## CuGaAl in P4/nmm, neutral Ga vacancy, 24-atom cell
PBEsol+D3(BJ) results
DOS near E_F (about ±0.4 eV): 0.338 states/eV per atom

## 1T-VTe2 in P-3m1, Sb substituting for V, 1 in 9
BEEF-vdW results
DOS near E_F (about ±0.4 eV): 0.757 states/eV per atom
spin polarization around the Fermi energy: 49.60 %
net spin magnetization integrated over the cell: 11.21 μB
maximum atom-resolved spin moment: 1.570 μB

## Ti3Ni intermetallic in Imm2, Pt on the Ni site (Pt_{Ni}), 1 in 9
OFR2 results
DOS near E_F (about ±0.4 eV): 1.163 states/eV per atom

## CaZnIn intermetallic in Pnma
HSEsol results
DOS near E_F (about ±0.4 eV): 0.339 states/eV per atom

## PtAu3 intermetallic in C2/m
rMS-RPBEl results
DOS near E_F (about ±0.4 eV): 0.339 states/eV per atom

## GaAlNAs in Cm
HSE06 results
DOS near E_F (about ±0.4 eV): 0.035 states/eV per atom

## strontium nickel aluminum germanide (Sr3NiAl3Ge2) in P-62m, Sn on the Al site (Sn_{Al}), 16.7% Sn
r2SCAN results
DOS near E_F (about ±0.4 eV): 0.350 states/eV per atom

## Ti3Mo2Ni intermetallic in P4/mmm, neutral Mo vacancy (V_{Mo}), 24-atom cell
LDA results
DOS near E_F (about ±0.4 eV): 1.109 states/eV per atom

## gold gallium antimonide (Au4Ga3Sb3) in P3m1, Zn on the Au site (Zn_{Au}) (site 3 of 4), 1 in 12
AM05 results
DOS near E_F (about ±0.4 eV): 0.369 states/eV per atom

## Ce2Pd4PtGa3 intermetallic in P-4m2
MS0 results
remark: doubtful: the cells may be in different spin or electronic states, so their differences needn't come from the stated change
DOS near E_F (about ±0.4 eV): 0.940 states/eV per atom
spin polarization around the Fermi energy: 51.56 %
maximum atom-resolved spin moment: 0.756 μB

## skutterudite YRu4P12
r2SCAN results
DOS near E_F (about ±0.4 eV): 0.185 states/eV per atom

## FeCo3Ni3 intermetallic in P6_3/m, neutral Co vacancy (V_{Co}), 28-atom cell
HSE06 results
remark: doubtful: the cells may be in different spin or electronic states, so their differences needn't come from the stated change
DOS near E_F (about ±0.4 eV): 0.300 states/eV per atom
spin polarization around the Fermi energy: -28.48 %
net spin magnetization integrated over the cell: 41.75 μB
maximum atom-resolved spin moment: 3.374 μB